Tl3HSe2O8 (C2/m, No. 12) | r²SCAN | average Bader volume of Tl: 28.6 Å^3 | average Bader volume of H: 1.1 Å^3 | average Bader volume of Se: 8.5 Å^3 | average Bader volume of O: 16.4 Å^3
MgCrCl4 (C2/c, No. 15) | r2SCAN+U+rVV10 | average Bader volume of Mg: 5.5 Å^3 | average Bader volume of Cr: 11.5 Å^3 | average Bader volume of Cl: 29.1 Å^3
IrB3 (P-6m2, No. 187) | r²SCAN | average Bader volume of Ir: 14.6 Å^3 | average Bader volume of B: 6.5 Å^3
Ti4ZnSiN2 (P-6m2, No. 187) | r²SCAN | average Bader volume of Ti: 9.6 Å^3 | average Bader volume of Zn: 20.4 Å^3 | average Bader volume of Si: 19.9 Å^3 | average Bader volume of N: 11.2 Å^3
AlSeCl (C2/m, No. 12) | r2SCAN+rVV10 | average Bader volume of Al: 5.6 Å^3 | average Bader volume of Se: 38.0 Å^3 | average Bader volume of Cl: 34.3 Å^3
CaNi2As2 (P4/nmm, No. 129) | r²SCAN | average Bader volume of Ca: 12.9 Å^3 | average Bader volume of Ni: 13.8 Å^3 | average Bader volume of As: 20.2 Å^3
VRuAs (P-62m, No. 189) | r²SCAN | average Bader volume of V: 10.8 Å^3 | average Bader volume of Ru: 16.4 Å^3 | average Bader volume of As: 16.7 Å^3
C13H14BClN4O4 (P-1, No. 2) | r2SCAN+rVV10 | average Bader volume of C: 8.9 Å^3 | average Bader volume of H: 5.4 Å^3 | average Bader volume of B: 2.0 Å^3 | average Bader volume of O: 17.8 Å^3 | average Bader volume of N: 12.9 Å^3 | average Bader volume of Cl: 30.5 Å^3
La4Rh7Bi6 (Im-3m) | r²SCAN | average Bader volume of La: 21.1 Å^3 | average Bader volume of Rh: 21.0 Å^3 | average Bader volume of Bi: 25.5 Å^3
La4BiSbN (Cmcm, No. 63) | r2SCAN+rVV10 | average Bader volume of La: 25.5 Å^3 | average Bader volume of Bi: 46.5 Å^3 | average Bader volume of Sb: 44.6 Å^3 | average Bader volume of N: 15.2 Å^3
Pb3MnCl8 (C222, No. 21) | r2SCAN+U+rVV10 | average Bader volume of Pb: 24.3 Å^3 | average Bader volume of Mn: 11.5 Å^3 | average Bader volume of Cl: 34.0 Å^3
MgPtNbO6 (P42nm, No. 102) | r²SCAN | average Bader volume of Mg: 4.6 Å^3 | average Bader volume of Pt: 11.7 Å^3 | average Bader volume of Nb: 9.0 Å^3 | average Bader volume of O: 12.6 Å^3
Mg30FeAlO32 (P4/mmm, No. 123) | r2SCAN+U | average Bader volume of Mg: 4.5 Å^3 | average Bader volume of Fe: 11.3 Å^3 | average Bader volume of Al: 3.3 Å^3 | average Bader volume of O: 14.0 Å^3
ScInSn2 (P4/mmm, No. 123) | r²SCAN | average Bader volume of Sc: 13.4 Å^3 | average Bader volume of In: 24.8 Å^3 | average Bader volume of Sn: 28.5 Å^3
LiAg4F5 (I4, No. 79) | r²SCAN | average Bader volume of Li: 3.0 Å^3 | average Bader volume of Ag: 16.0 Å^3 | average Bader volume of F: 12.1 Å^3
Sc4InC2Sb (P-6m2, No. 187) | r²SCAN | average Bader volume of Sc: 10.9 Å^3 | average Bader volume of In: 34.1 Å^3 | average Bader volume of C: 18.3 Å^3 | average Bader volume of Sb: 31.8 Å^3
Na3TlBi2Se6 (C2/m, No. 12) | r2SCAN+rVV10 | average Bader volume of Na: 9.7 Å^3 | average Bader volume of Tl: 21.4 Å^3 | average Bader volume of Bi: 23.2 Å^3 | average Bader volume of Se: 35.7 Å^3
Co5Ni3 (Cmmm, No. 65) | r²SCAN | average Bader volume of Co: 10.5 Å^3 | average Bader volume of Ni: 10.8 Å^3
Ba2AuZn4Ga3 (P-4m2, No. 115) | r²SCAN | average Bader volume of Ba: 26.1 Å^3 | average Bader volume of Au: 26.2 Å^3 | average Bader volume of Zn: 18.8 Å^3 | average Bader volume of Ga: 22.6 Å^3
TiPd4Al5 (P4/mmm, No. 123) | r²SCAN | average Bader volume of Ti: 13.3 Å^3 | average Bader volume of Pd: 21.8 Å^3 | average Bader volume of Al: 9.1 Å^3
La2CrN3 (Immm, No. 71) | r²SCAN | average Bader volume of La: 18.7 Å^3 | average Bader volume of Cr: 12.2 Å^3 | average Bader volume of N: 14.0 Å^3
TaNbO5 (Pnma, No. 62) | r²SCAN | average Bader volume of Ta: 12.5 Å^3 | average Bader volume of Nb: 9.0 Å^3 | average Bader volume of O: 18.1 Å^3
Tl2BeSnSe4 (I-4) | r2SCAN+rVV10 | average Bader volume of Tl: 30.7 Å^3 | average Bader volume of Be: 2.5 Å^3 | average Bader volume of Sn: 20.8 Å^3 | average Bader volume of Se: 33.5 Å^3
NiTeO4 (P2/m, No. 10) | r2SCAN+U+rVV10 | average Bader volume of Ni: 9.2 Å^3 | average Bader volume of Te: 9.2 Å^3 | average Bader volume of O: 13.2 Å^3